First-principles data

VRe in Pm-3m was studied in HSE, where its cell volume per atom equals 14 Å3/atom.